[LAK on r2SCAN geometries] InGaZnO4 in the amorphous phase, O atom (bonded to 2 Ga; to 1 In and 2 Ga without the defect; 2.68 Å from the defect) at an O vacancy holding one H (charge -1; as H on metal; the missing O was bonded to 2 In, 1 Ga and 1 Zn; nearest metals Zn at 1.6 Å, Ga at 2.2 Å, In at 2.4 Å, Ga at 3.1 Å and In at 3.3 Å) (remark: such values missed their lab check; a learned potential made the glass; metals trap two of the electrons, and in HSE06 such forms are almost never as stable as charge +1; the sign means little, as η is near 1): oxygen-17 quadrupolar coupling C_Q = -4.38 MHz